DFT results

r2SCAN+U run on Ba10NiTi8NbO30 (I4/mmm, tetragonal) finished: mass per unit volume = 6.12 g/cm^3